According to DFT (r2SCAN), Na3ScB2O6 (P2_1/c, monoclinic) has a highest phonon frequency of 1404 cm-1, a highest longitudinal phonon frequency at gamma of 1401 cm-1, a mean phonon frequency of 450 cm-1, a Debye temperature of the mean phonon frequency of 864 K, a widest phonon gap of 208 cm-1 and a zero point energy of 83.7 meV/atom.
According to r²SCAN+U, NiBaF6 (R-3m, rhombohedral) has a percent change of axes for 1 percent of volume (a) of 0.37 and a percent change of axes for 1 percent of volume (c) of 0.26.
According to r²SCAN and HSE06, Cu3As2O8 (P-1, triclinic) has an electronic permittivity of 3.58, an ionic permittivity of 3.81, a refractive index of 1.89, a birefringence of 0.184, a reflectance below the gap of 0.095 and an electronic polarisability of 17.0 Å³ per formula unit. When Cu3As2O8 (lammerite, P21/c) is measured, the refractive index is 1.9 (at 589 nm).
At the DFT (r2SCAN) level, Ca2Mg2CuP3 (P63/mmc) shows a rms displacement at 298 K (P, c) of 0.088 Å and a rms displacement at 298 K (P, perpendicular to c) of 0.079 Å.
At the HSE06 with spin–orbit coupling level, n-type conduction in WBi2O6 (C2/m, monoclinic) shows a highest power factor over relaxation time (300 K) of 12 ×10¹⁰ W/(m K² s), a highest power factor over relaxation time (600 K) of 19 ×10¹⁰ W/(m K² s) and a highest power factor over relaxation time (900 K) of 26 ×10¹⁰ W/(m K² s).
At the DFT (r2SCAN) level, SrB2S4 (Cccm, orthorhombic) (300 K) shows a median speed (heat carriers along the best direction) of 4.4 km/s and a median lifetime (heat carriers along the best direction) of 4.8 ps.
According to r²SCAN+rVV10, SnZnCu2Te2Se2 (C2, monoclinic) (300 K) has a lattice thermal conductivity within one 100 nm grain (a) of 3.0 W/(m K), a lattice thermal conductivity within one 100 nm grain (b) of 3.5 W/(m K) and a lattice thermal conductivity within one 100 nm grain (c) of 3.5 W/(m K).
At the r²SCAN with spin–orbit coupling level, holes in AgYSrTe2Se (Cmcm, orthorhombic) (remark: The undoped crystal's own electrons and holes change the coefficient by 10 μV/K or more up to 10¹⁸ per cm³ at 900 K, and the second set's often at heavier doping and lower temperature too. Those values hang on the gap, and on giving electrons and holes the same relaxation time. r2SCAN usually makes a gap too narrow. HSE06 gives these bands a gap of 1.37 eV) shows a Seebeck coefficient at 300 K (doping 1e+18 per cm³) of 413 μV/K, a Seebeck coefficient at 300 K (doping 1e+19 per cm³) of 230 μV/K, a Seebeck coefficient at 300 K (doping 1e+20 per cm³) of 104 μV/K and a Seebeck coefficient at 300 K (doping 1e+21 per cm³) of 26 μV/K.
According to r²SCAN+rVV10, GaS (C2/m) (at 600 K) has a frequency below which heat is carried in 100 nm grains (50%) of 70 cm-1 and a frequency below which heat is carried in 100 nm grains (90%) of 128 cm-1.
According to DFT (r2SCAN), PbBaGeO4 (P2_12_12_1, orthorhombic) (300 K) has a cubic forces at classical thermal displacements percent of harmonic of 18, a four phonon percent of heat carrying phonons scattering of 14 and a tunnelling percent of conductivity of 19.
According to DFT (r2SCAN), ZrP2O7 (Pnnm, orthorhombic) has a formation energy of -2.84 eV/atom.
At the hybrid DFT (HSE06) level, the XPS Bi 4f7/2 signal of tetradymite-type Bi2Te2Se (R-3m, rhombohedral) shows a binding energy from the valence band top of 156.15 eV.